Computed values

With DFT (PBEsol), we obtain for triclinic ordered Sn$_{0.25}$Ge$_{0.625}$Si$_{0.125}$ (space group P1) an electronic density of states near the Fermi level (within about 0.4 eV) of 0.083 states/eV per atom.